intermetallic MgTiCdGa (space group Pmmm), (010) biaxial strain, ε = -1%; DFT-r2SCAN; lattice constant a 3.940 Å; lattice constant b 4.122 Å; lattice constant c 4.309 Å; density 6.034 g/cm³; mean distance to the nearest neighbour 2.851 Å; shortest distance from Ti to its first shell of neighbours 2.851 Å
intermetallic CrPt₇ (space group Fm3̄m); DFT-r2SCAN; lattice constant a 7.857 Å; density 19.41 g/cm³; mean distance to the nearest neighbour 2.778 Å